Calculated properties

1. a 5-layer stack of WSe2 in AbA BcB CaC AcA CaC stacking, sites lettered from the bottom, anions in capitals: LDA (remark: not checked against measurements) avg. ESP at layer 2 atoms minus avg. ESP at layer 1 atoms (bottom-up numbering) -52.1 mV, avg. ESP at layer 3 atoms minus avg. ESP at layer 2 atoms (bottom-up numbering) -64.3 mV, avg. ESP at layer 4 atoms minus avg. ESP at layer 3 atoms (bottom-up numbering) -1.2 mV, avg. ESP at layer 5 atoms minus avg. ESP at layer 4 atoms (bottom-up numbering) -13.1 mV
2. 5-layer stack of MoS2 in AbA CaC AbA BaB AbA stacking, sites lettered from the bottom, anions in capitals: LDA (remark: not checked against measurements) avg. ESP at layer 2 atoms minus avg. ESP at layer 1 atoms (bottom-up numbering) 94.3 mV, avg. ESP at layer 3 atoms minus avg. ESP at layer 2 atoms (bottom-up numbering) -81.6 mV, avg. ESP at layer 4 atoms minus avg. ESP at layer 3 atoms (bottom-up numbering) -2.4 mV, avg. ESP at layer 5 atoms minus avg. ESP at layer 4 atoms (bottom-up numbering) -12.9 mV
3. a 4-layer stack of BN in Ab Ba Ab Ba stacking, sites lettered from the bottom, anions in capitals: LDA (remark: not checked against measurements) avg. ESP at layer 2 atoms minus avg. ESP at layer 1 atoms (bottom-up numbering) 17.1 mV, avg. ESP at layer 3 atoms minus avg. ESP at layer 2 atoms (bottom-up numbering) 0.0 mV, avg. ESP at layer 4 atoms minus avg. ESP at layer 3 atoms (bottom-up numbering) -17.1 mV
4. 5-layer stack of WS2 in AbA BcB CbC BaB AbA stacking, sites lettered from the bottom, anions in capitals: rev-vdW-DF2 with spin-orbit coupling (remark: not checked against measurements) avg. ESP at layer 2 atoms minus avg. ESP at layer 1 atoms (bottom-up numbering) -51.9 mV, avg. ESP at layer 3 atoms minus avg. ESP at layer 2 atoms (bottom-up numbering) -0.6 mV, avg. ESP at layer 4 atoms minus avg. ESP at layer 3 atoms (bottom-up numbering) -60.2 mV, avg. ESP at layer 5 atoms minus avg. ESP at layer 4 atoms (bottom-up numbering) -9.0 mV
5. a 4-layer stack of H-MoTe2 in AbA BcB CaC BcB stacking, sites lettered from the bottom, anions in capitals: rev-vdW-DF2 (remark: not checked against measurements) avg. ESP at layer 2 atoms minus avg. ESP at layer 1 atoms (bottom-up numbering) -47.6 mV, avg. ESP at layer 3 atoms minus avg. ESP at layer 2 atoms (bottom-up numbering) -54.3 mV, avg. ESP at layer 4 atoms minus avg. ESP at layer 3 atoms (bottom-up numbering) 43.2 mV